Simulation summary

When rhombohedral RbPrS<sub>2</sub> (space group R-3m, No. 166) is calculated with DFT (r2SCAN), the net spin moment is 0.50 μB/atom.
When triclinic As<sub>2</sub>S<sub>3</sub> (space group P-1, No. 2) (biaxially strained by +2% in the (001) plane) is calculated with DFT-LDA, the calculated electronic band gap is 1.75 eV. In experiments on unstrained As2S3 (amorphous), the band gap is 2.4 eV.
When orthorhombic Cu<sub>3</sub>AsSeS<sub>3</sub> (space group Amm2, No. 38) is calculated with mBEEF (remark: doubtful: it includes the strain energy of another functional's geometry), the E<sub>f</sub> is -0.20 eV atom⁻¹.
When rhombohedral PbSi<sub>7</sub>C<sub>3</sub>Ge<sub>5</sub> (space group R3m, No. 160) (under an applied pressure of 12 GPa) is calculated with DFT (r2SCAN), the cell length a is 3.562 angstrom, the c is 71.23 angstrom, the D<sub>calc</sub> is 5.110 g/cm3, the mean nearest-neighbor separation is 2.083 angstrom, the shortest bond length from Si to its first coordination sphere is 1.826 angstrom and the longest center-to-vertex distance in the Si coordination polyhedron is 2.300 angstrom.
We ran PET-OMat-S (machine-learned potential) on trigonal Zr<sub>2</sub>C (space group P-3m1, No. 164) and found that its E<sub>f</sub> is -0.65 eV atom⁻¹.
When TaMoRh8 (space group Cmmm) is calculated with hybrid DFT (HSE06), the volume per atom is 14.1 Å^3/atom.
When trigonal In<sub>4</sub>P<sub>2</sub>AsSb (space group P3m1, No. 156) is calculated with PET-OMat-S (machine-learned potential), the Voigt–Reuss–Hill shear modulus is 19.30 GPa, the Hill Young's modulus E<sub>H</sub> is 50.94 GPa, the elastic stiffness constant C<sub>11</sub> is 74.74 GPa, the elastic stiffness constant C<sub>12</sub> is 33.53 GPa, the elastic stiffness constant C<sub>13</sub> is 29.30 GPa and the elastic stiffness constant C<sub>33</sub> is 90.04 GPa.
When tetragonal V<sub>4</sub>Mo<sub>3</sub>Ru (space group P4/mmm, No. 123) is calculated with SevenNet-0 (machine-learned potential), the E<sub>f</sub> is -0.24 eV atom⁻¹.
When triclinic C<sub>16</sub>H<sub>4</sub>Cl<sub>4</sub>N<sub>4</sub> (space group P-1, No. 2) is calculated with HSE06+D3, the calculated electronic band gap is 2.37 eV.
We ran SevenNet-0 (machine-learned potential) on orthorhombic PtAgCu<sub>2</sub> (space group Pmm2, No. 25) and found that its incompressibility is 142 GPa.
We ran DFT (PBEsol) on orthorhombic TaNb<sub>5</sub>Mo<sub>6</sub> (space group Immm, No. 71) (biaxially strained by -1.5% in the (100) plane) and found that its volume per atom is 16.1 Å^3/atom.
When Hf3PtSe7Te (space group P3m1) is calculated with r2SCAN+rVV10, the E<sub>f</sub> is -1.26 eV atom⁻¹.